Q: What does DFT (PBE) give for a sheet of Fe$_{3}$NiS$_{4}$ (remark: doubtful: the cell and its end members may not have kept one structure)?
A: The E$_{mix}$ (reference: FeS and NiS sheets of the same type) is -28.04 meV/atom.